Simulation summary

Within r2SCAN+rVV10, the reaction C3H9Si* + HNMe2 → C5H15NSi + H* (HNMe2 = dimethylamine) at a full inhibitor layer of (dimethylamino)trimethylsilane (bound by SiMe3(NMe2) + H* → SiC3H9* + C2H7N; 0.7 per nm²) on methylated amorphous SiO2 (a model of SiOCH), with 2.8 Si-CH3 and 1.4 OH per nm² (1.45 nm² cell) (remark: one patch of a glass that a learned potential made; the slab may have a lower form) is found to have a bond distance of the new H-O bond in the final state of 0.96 angstrom.